formula & space group & case & method & remark & result \\
\hline
Sn$_2$MgO$_3$ & C2/m, #12 & - & r²SCAN & - & mean distance from Sn to its 4 nearest neighbours 2.197 Å \\
Sc$_3$SiSe$_2$(010) surface & Immm, #71 & 10.8 Å film & MS-PBEl & doubtful: it includes the strain energy of another functional's geometry & surface energy 0.53 J/m2 \\
Nb12Pd3In & Pmmm & neutral Pd vacancy (site 1 of 2), 32-atom cell, from the pure elements & rev-vdW-DF2 & doubtful: it includes the strain energy of another functional's geometry & formation energy 3.77 eV \\
Hf3Te2 & I4/mmm & Na substituting for Hf (13-fold site), 1 in 15 & rev-vdW-DF2 & - & density of states within about 0.4 eV of the Fermi level 0.539 states/eV per atom \\